Calculated properties

- carborundum (F-43m, No. 216), chromium replacing silicon at the carbon core of the Lomer edge dislocation, Burgers vector 1/2⟨110⟩, line along ⟨110⟩, glide plane (001), core structure: 5/7 ring, one defect per 12.3 Å of line: r²SCAN (remark: not checked against measurements; the crystal between the cell's cores is strongly sheared) 0/-1 charge-state transition energy at the dislocation core, referenced to the bulk valence band edge 1.25 eV, Fermi level above the bulk VBM at which the defect in the bulk changes between charge states +1 and 0 0.07 eV